crystal  space group  case  method  remark  result
tetragonal Ti2Nb2CN3(110) surface  P4/mmm, tetragonal  6.5 Å film  HISS  -  calculated band gap 0.00 eV
MgAlInTe4  Ama2  -  r2SCAN  -  direction-averaged hole mass mh (harmonic mean) 0.440 m0; alloy formation enthalpy from the Ama2 parent compounds MgAl2Te4 and MgIn2Te4 6.558 meV/atom
triclinic In3AlP2Sb2  P1, triclinic  point defect Ga_Al (next to 3 P and 1 Sb), 1 in 4  SCAN  doubtful: it includes the strain energy of another functional's geometry  substitution energy E_sub 0.54 eV
Ni6AuZn5  P2/m  neutral Zn vacancy (next to 8 Ni and 4 Zn), 24-atom cell  LDA  -  electronic DOS in a window of about ±0.4 eV centered on the Fermi energy 0.654 states/eV per atom
orthorhombic Fr2CdSe2  Ibam, orthorhombic  point defect Hg_Cd, 1 in 6  r²SCAN50  -  calculated max. energy gap near EF 4.626 eV; calculated HOMO-LUMO energy gap ΔEHL 4.626 eV
cubic YPtPdIn  F-43m, cubic  point defect Zn_Pt, 1 in 8  HSE06  -  substitution energy E_sub 1.50 eV
triclinic ZnCrPO5  P-1, triclinic  point defect v_Zn×, 32-atom cell  HSE06  -  calculated max. energy gap near EF 1.707 eV; calculated HOMO-LUMO energy gap ΔEHL 1.373 eV; net spin magnetisation per cell 0.000 μB; maximum local spin moment 2.522 μB
Ni5Cu  P4/mmm  (101) surface, 9.6 Å film  r2SCAN  -  work function φ 4.41 eV
YCu4P2  P42/mnm  (001) surface, 7.5 Å film  r2SCAN  -  electronic DOS in a window of about ±0.2 eV centered on the Fermi energy 0.272 states/eV per atom
Ni2As  Fm-3m  Ga substituting for As, 25% Ga  WC  -  electronic DOS in a window of about ±0.4 eV centered on the Fermi energy 0.712 states/eV per atom
monoclinic In2Ga2STe5(010) surface  Cm, monoclinic  8.3 Å film  HISS  -  calculated direct band gap 2.345 eV
trigonal Ba2Al3GaO8  P3, trigonal  -  LAK  doubtful: it includes the strain energy of another functional's geometry  alloy formation enthalpy from the P6322 parent compounds BaAl2O4 and BaGa2O4 2.118 meV/atom
tetragonal LaW2Si2C  P4/mmm, tetragonal  point defect Al_Si, 1 in 8  LDA  doubtful: it includes the strain energy of another functional's geometry  substitution energy E_sub 0.67 eV
rhombohedral In6Se3S5  R3m, rhombohedral  point defect Cd_In (next to 4 S), 1 in 12  r²SCAN+SOC  -  electronic DOS in a window of about ±0.4 eV centered on the Fermi energy 0.253 states/eV per atom
rhombohedral Au2CuZn4  R-3m, rhombohedral  point defect v_Zn× (13-fold site), 28-atom cell, from the pure elements  PBEsol  -  defect formation enthalpy ΔHf 0.93 eV
Ag2SiTe3  Cmc21  (010) surface, 11.4 Å film  HSE12s  doubtful: it includes the strain energy of another functional's geometry  surface energy γ 0.19 J m⁻²
monoclinic Co3TlInO8  Cm, monoclinic  -  LDA  doubtful: the smearing may have much effect on the result  net spin moment 0.08 Bohr magnetons per atom
kagome-staircase Ni3V2O8  -  point defect Cu_Ni (site 2 of 2), 1 in 6  vdW-DF-cx  doubtful: it includes the strain energy of another functional's geometry  substitution energy E_sub 0.80 eV
IrPtGe4  -  (110)-oriented slab, about 8 Å thick, with Pd for the outermost Ir  optB88-vdW  -  work function φ 4.85 eV
tetragonal CaZnPtGe2(100) surface  I-4m2, tetragonal  4.2 Å film  HSE06  doubtful: it includes the strain energy of another functional's geometry  surface energy γ 0.83 J m⁻²
InGa2AlS6  C2/c  (001) surface, 12.4 Å film  r²SCAN+SOC  -  E_vac − E_CBM 4.68 eV
monoclinic Tl2RuCl2Br4(110) surface  C2/m, monoclinic  11.3 Å film  r2SCAN  -  E_vac − E_CBM 5.94 eV
Ta3RuSe8  Cm  neutral Ru-on-Se antisite (site 1 of 4), 24-atom cell  r2SCAN  -  electronic DOS in a window of about ±0.4 eV centered on the Fermi energy 0.524 states/eV per atom
monoclinic Ca3La3Pd4  C2, monoclinic  point defect Li_Pd (site 1 of 3), 1 in 12  r²SCAN+SOC  doubtful: it includes the strain energy of another functional's geometry  substitution energy E_sub 1.90 eV